potassium silver tin telluride (K2Ag2SnTe4) (No. 42) / HSE06 hybrid DFT / calculated minimum vertical gap between the valence and conduction bands 0.99 eV / calculated E_g (with SOC) 0.99 eV
intermetallic Zr7Pt10 (No. 64) / MS2 / atomic volume 17.8 Å³ per atom